Computed values

## Cu2ZnSnSe4 (space group I-42m), -2% uniaxial strain along [001]
DFT-PBEsol results
energy relative to the unstrained structure: 1.194 meV per atom
uniaxial stress σ (positive in tension): -0.806 GPa

## potassium telluride (space group Fm-3m), [001]–[110] shear strain: +5.4%
PET-MAD-S 1.6 (machine-learned potential) results
energy relative to the unstrained structure: 2.563 meV per atom
τ: 0.347 GPa

## β-triniobium octabromide, (0001)-plane biaxial strain: +1%
PBE+D3(BJ) results
energy relative to the unstrained structure: 1.710 meV per atom
average in-plane normal stress (+ tensile, − compressive): 1.173 GPa

## AlSc2N3 (space group P-3m1), uniaxially strained by -1.2% along [0001]
SevenNet-0 (machine-learned potential) results
energy relative to the unstrained structure: 1.645 meV per atom
uniaxial stress σ (positive in tension): -4.196 GPa

## TaLaBa2O6 (space group C2/m), (001) in-plane biaxial strain of +2%, no out-of-plane cell relaxation
DFT-PBEsol results
energy relative to the unstrained structure: 10.38 meV per atom
average in-plane normal stress (+ tensile, − compressive): 5.183 GPa

## Mo2WS6 (space group Cm), uniaxially strained by -0.75% along [010]
GFN1-xTB (tight binding) results
remark: doubtful: it relaxed to a cell whose proportions differ from the given one's by over 8%
energy relative to the unstrained structure: 0.477 meV per atom
uniaxial stress σ (positive in tension): -1.210 GPa

## Sn2ZrS6, isolated sheet, in-plane εxx = εyy = -0.5%
DFT-PBE results
energy relative to the unstrained structure: 0.650 meV per atom
average in-plane stress σ2D (+ tensile, − compressive): -0.422 N/m

## Ga2SbAs (space group P-4m2), (100)-plane biaxial strain: -1.5%
MACE-MPA-0 (machine-learned potential) results
energy relative to the unstrained structure: 4.113 meV per atom
average in-plane normal stress (+ tensile, − compressive): -1.666 GPa